ZrO₂/SiO₂ bilayer on (001) silicon, O atom (bonded to 2 Si at 1.65 to 1.66 Å with an angle of 142°; 3.0 Å from the defect's centre; 0.1 Å into the Si from the Si/SiO2 interface at the channel's upper face) at interstitial H (charge 0; spin moment 1 μB; 1.3 Å into the amorphous SiO2 from the Si/SiO2 interface at the channel's upper face) in a stack by PBEsol ΔSCF on HSE06 geometries (remark: atoms' shifts narrowly missed their lab check; one small model of the interface) => initial-state part of the O 1s shift (relative to the same atom without the defect) 0.02 eV, final-state (screening) part of the O 1s shift (relative to the same atom without the defect) -0.04 eV